r²SCAN gives tantalum at the Σ17 (530)[001] symmetric tilt boundary of bcc Mo (segregation site: most compressed Mo, boundary area per solute atom = 0.87 nm²) (remark: this method missed its lab check) a segregation energy from a substitutional site in bulk Mo (negative if bound) of 0.37 eV. GGA-PBEsol gives P segregant at the Ta-terminated Mo(110)/WC-type TaN(0001) coincidence interface (solute coverage 1 atom per 1.05 nm², 15:14 coincidence cell, 0.4° rotation, TaN strained 1.4% and -0.7%) (remark: not checked against measurements; an idealized interface, with no sites tried inside the TaN) a segregation energy from a substitutional site in bulk Mo (negative if bound) (most stable site) of -0.58 eV. r²SCAN gives Pt segregated to the coincidence interface between Mo(001) and TiN(001) (solute replacing the most compressed Mo atom, one per 0.79 nm², 8:9 surface-cell coincidence, 45° rotation, strain on TiN -0.7% and -0.7%) (remark: not checked against measurements; an idealized interface, with no sites tried inside the TiN) a segregation energy from a substitutional site in bulk Mo (negative if bound) of -0.77 eV. r²SCAN gives Nb at the Mo/β-Si3N4 coincidence phase boundary, (110) plane of Mo against (0001) plane of β-Si3N4 (solute coverage 1 atom per 1.05 nm², 15:2 coincidence cell, 19.5° rotation, Si3N4 strained 3.6% and 1.5%) (remark: not checked against measurements; an idealized interface, with no sites tried inside the Si3N4) a segregation energy from a substitutional site in bulk Mo (negative if bound) (most stable site) of -0.61 eV.